First-principles data

According to HISS, V_Si near the interface of Si₀.₇₅Ge₀.₂₅ grown pseudomorphically on Si(001) (Si side of interface 1, 7.5 Å in, site bound to 4 Si) (remark: one site in one model; shallow levels aren't counted) has an equilibrium trap charge state with the Fermi level at Ev of Si₀.₇₅Ge₀.₂₅ of 1 e and a q (EF at Si₀.₇₅Ge₀.₂₅ CBM) of -2 e.